Calculated properties

[GGA-PBE] W2MoGe2Si4 in Imm2, (010) surface, 14.7 Å film: vacuum work function = 4.84 eV
[GGA-PBEsol] AuAg3, (0001) film, about 9 Å thick, with Pd for the outermost Ag: vacuum work function = 5.31 eV
[GGA-PBEsol] Ag3Sn (100) surface in Pmmn, 4.8 Å film: vacuum work function = 4.44 eV
[revPBE] TiN (110) surface, 7.4 Å film: vacuum work function = 2.63 eV [observed: TiN (Fm-3m): work function 4.7 eV]
[GGA-PBE] CoNiGeSi (010) surface in Pmc21, 11.8 Å film: vacuum work function = 4.28 eV
[GGA-PBEsol] Ti2OS2 (11-20) surface in P-6m2, 6.7 Å film: vacuum work function = 4.30 eV
[GGA-PBE] Pt2Pd4GeSi2 (110) surface in Amm2, 5.2 Å film: vacuum work function = 4.68 eV
[GGA-PBEsol] HfWFe2 in P4/mmm, (110) surface, 8.5 Å film (remark: doubtful): vacuum work function = 4.33 eV
[r²SCAN] NiW (110) surface in P4/mmm, 7.5 Å film: vacuum work function = 4.41 eV
[r²SCAN] Ni3In2Bi2 (010) surface in C2/m, 10.4 Å film: vacuum work function = 4.29 eV
[GGA-PBE] TiMoN2 in P-3m1, (10-10) surface, 4.9 Å film: vacuum work function = 4.02 eV
[RPBE] TaW (010) surface in Cmmm, 6.9 Å film: vacuum work function = 4.69 eV